gaseous ZrCl3(OSiMe3), name: trichloro(trimethylsiloxo)zirconium / ωB97M-V//ωB97X-D3(BJ) / Zr 4d character of the excess-electron orbital in the relaxed anion 69 % / Zr 5s character of the excess-electron orbital in the relaxed anion 12 % / Cl 3p character of the excess-electron orbital in the relaxed anion 10 % / residual weight of the relaxed anion's extra-electron orbital after projecting out the occupied free-atom shells 7 % / √⟨r²⟩ of the excess-electron orbital at the anion's equilibrium structure 1.7 Å